Simulation summary

When monoclinic Cu1 I6 Zr1 (C2) is calculated with PBEsol+DMFT, the long-time d-shell moment in the paramagnet (maximum over sites) is 0.025 Bohr magnetons and the maximum instantaneous local moment of a d shell is 0.223 Bohr magnetons. When a neutral Zr vacancy (V_{Zr}) (8-fold site) in tetragonal O8 Si1 Zr3 (I-42m) (24 atoms per supercell, pure elements as reference) is calculated with DFT-r2SCAN, the formation energy is 18.19 eV. We ran BEEF-vdW on a neutral Sr interstitial in Sr2Ag2NiO2Se2 (I4/mmm) (36-atom cell) and found that its spin polarisation near the Fermi level is -33.18 % and its maximum atom-resolved spin moment is 0.647 Bohr magnetons. We ran DFT-r2SCAN on Sn substituting for Y in YSi2 (P6/mmm) (1 in 8) and found that its lattice parameter a is 4.092 Å, its unit-cell parameter c is 4.003 Å, its ⟨dNN⟩ (dopant site, 12-fold coordination) is 3.108 Å and its lattice volume change on a per-atom basis is 1.045 %.